Computed values

| crystal | space group | functional | result |
|---|---|---|---|
| MnFe2Rh3 intermetallic | No. 123 | r2SCAN | Im ε_inter at ħω = 3 eV 21; Im ε_inter at ħω = 5 eV 7.5 |
| YPt9In2 intermetallic | No. 123 | r2SCAN | Im ε_inter at ħω = 0.5 eV 37; Im ε_inter at ħω = 0.75 eV 63; Im ε_inter at ħω = 1 eV 47; Im ε_inter at ħω = 1.25 eV 26; Im ε_inter at ħω = 1.5 eV 22; Im ε_inter at ħω = 2 eV 34 |
| Sr2LaAu3 intermetallic | No. 65 | r2SCAN | Im ε_inter at ħω = 0.5 eV 68; Im ε_inter at ħω = 0.75 eV 37; Im ε_inter at ħω = 1 eV 21; Im ε_inter at ħω = 1.25 eV 13; Im ε_inter at ħω = 1.5 eV 8.5; Im ε_inter at ħω = 2 eV 7.0 |
| silver aluminum fluoride (Ag6AlF8) | No. 164 | r2SCAN | Im ε_inter at ħω = 0.5 eV 0.03; Im ε_inter at ħω = 0.75 eV 0.45; Im ε_inter at ħω = 1 eV 2.9; Im ε_inter at ħω = 1.25 eV 1.7; Im ε_inter at ħω = 1.5 eV 0.61; Im ε_inter at ħω = 2 eV 0.32 |
| zirconium niobium boride (Zr2NbB6) | No. 191 | r2SCAN | Im ε_inter at ħω = 0.5 eV 34; Im ε_inter at ħω = 0.75 eV 26; Im ε_inter at ħω = 1 eV 25; Im ε_inter at ħω = 1.25 eV 24; Im ε_inter at ħω = 1.5 eV 19; Im ε_inter at ħω = 2 eV 17 |
| zirconium gold carbide (Zr4AuC3) | No. 194 | r2SCAN | Im ε_inter at ħω = 0.5 eV 45; Im ε_inter at ħω = 0.75 eV 37; Im ε_inter at ħω = 1 eV 30; Im ε_inter at ħω = 1.25 eV 32; Im ε_inter at ħω = 1.5 eV 19; Im ε_inter at ħω = 2 eV 17 |
| LaNiAu2 | Cmcm | r2SCAN | Im ε_inter at ħω = 0.5 eV 51; Im ε_inter at ħω = 0.75 eV 51; Im ε_inter at ħω = 1 eV 32; Im ε_inter at ħω = 1.25 eV 23; Im ε_inter at ħω = 1.5 eV 19; Im ε_inter at ħω = 2 eV 19 |
| LaNiZn | Pnma | r2SCAN | Im ε_inter at ħω = 3 eV 14; Im ε_inter at ħω = 5 eV 6.0 |
| Y3Cu2Au4 intermetallic | No. 12 | r2SCAN | Im ε_inter at ħω = 3 eV 7.3; Im ε_inter at ħω = 5 eV 5.6 |
| titanium chromium boride (TiCr2B2) | No. 139 | r2SCAN | Im ε_inter at ħω = 0.5 eV 58; Im ε_inter at ħω = 0.75 eV 44; Im ε_inter at ħω = 1 eV 40; Im ε_inter at ħω = 1.25 eV 33; Im ε_inter at ħω = 1.5 eV 28; Im ε_inter at ħω = 2 eV 29 |
| Rh6Ga5 intermetallic | No. 71 | r2SCAN | Im ε_inter at ħω = 3 eV 13; Im ε_inter at ħω = 5 eV 6.0 |
| barium palladium oxide (BaPd3O4) | No. 223 | r2SCAN | Im ε_inter at ħω = 3 eV 6.2; Im ε_inter at ħω = 5 eV 4.7 |
| Sc4NiPd2 intermetallic | No. 166 | r2SCAN | Im ε_inter at ħω = 3 eV 8.8; Im ε_inter at ħω = 5 eV 7.5 |
| Ca2InGa2 intermetallic | No. 12 | r2SCAN | Im ε_inter at ħω = 0.5 eV 26; Im ε_inter at ħω = 0.75 eV 20; Im ε_inter at ħω = 1 eV 21; Im ε_inter at ħω = 1.25 eV 28; Im ε_inter at ħω = 1.5 eV 27; Im ε_inter at ħω = 2 eV 21 |
| Mn6RhPt | P4/mmm | r2SCAN | Im ε_inter at ħω = 3 eV 16; Im ε_inter at ħω = 5 eV 8.9 |
| Sc2Pt4Al3 | Cmce | r2SCAN | Im ε_inter at ħω = 3 eV 12; Im ε_inter at ħω = 5 eV 8.4 |
| Y2Ni2Pd intermetallic | No. 71 | r2SCAN | Im ε_inter at ħω = 0.5 eV 53; Im ε_inter at ħω = 0.75 eV 35; Im ε_inter at ħω = 1 eV 32; Im ε_inter at ħω = 1.25 eV 31; Im ε_inter at ħω = 1.5 eV 20; Im ε_inter at ħω = 2 eV 21 |
| TaPtCu | P-6m2 | r2SCAN | Im ε_inter at ħω = 0.5 eV 37; Im ε_inter at ħω = 0.75 eV 25; Im ε_inter at ħω = 1 eV 18; Im ε_inter at ħω = 1.25 eV 17; Im ε_inter at ħω = 1.5 eV 13; Im ε_inter at ħω = 2 eV 17 |
| GaVS2 | P-6m2 | r2SCAN | Im ε_inter at ħω = 0.5 eV 52; Im ε_inter at ħω = 0.75 eV 41; Im ε_inter at ħω = 1 eV 34; Im ε_inter at ħω = 1.25 eV 19; Im ε_inter at ħω = 1.5 eV 13; Im ε_inter at ħω = 2 eV 17 |
| Pd8AsS2 | No. 12 | r2SCAN | Im ε_inter at ħω = 3 eV 13; Im ε_inter at ħω = 5 eV 6.5 |
| MgNi3In2 intermetallic | No. 65 | r2SCAN | Im ε_inter at ħω = 0.5 eV 43; Im ε_inter at ħω = 0.75 eV 21; Im ε_inter at ħω = 1 eV 11; Im ε_inter at ħω = 1.25 eV 10; Im ε_inter at ħω = 1.5 eV 10; Im ε_inter at ħω = 2 eV 8.8 |
| lanthanum bismuth nitride (La3BiN) | No. 221 | r2SCAN+rVV10 | Im ε_inter at ħω = 3 eV 11; Im ε_inter at ħω = 5 eV 9.7 |
| yttrium platinum silicide (Y3Pt4Si2) | No. 12 | r2SCAN | Im ε_inter at ħω = 0.5 eV 66; Im ε_inter at ħω = 0.75 eV 54; Im ε_inter at ħω = 1 eV 41; Im ε_inter at ħω = 1.25 eV 31; Im ε_inter at ħω = 1.5 eV 20; Im ε_inter at ħω = 2 eV 12 |
| Au2TiAl intermetallic | No. 123 | r2SCAN | Im ε_inter at ħω = 3 eV 13; Im ε_inter at ħω = 5 eV 6.1 |